| formula | space group | case | method | result |
|---|---|---|---|---|
| CdGeO₃ (cadmium metagermanate) | R3c, No. 161 | on the lattice of ZnGeO3 | r2SCAN+D3(BJ) | calculated bandgap energy 2.71 eV |
| RbAg2AuS2 | C2/m | C2/m order with 33% unlike pairs | r2SCAN-L | hole effective mass (harmonic mean over directions) 0.657 m₀ |